DFT results

crystal  case  functional  remark  energy required to detach a single atom from the cluster onto the bare surface as an isolated adatom [eV]
Ti4 cluster adsorbed on monolayer WS2  minimum-energy configuration found, non-reacted with the surface  DFT (PBEsol)  the same calculation in r2SCAN+rVV10 missed its lab check; the intact adatom is only metastable; rests on an intact structure that is metastable against reacting with the surface  1.15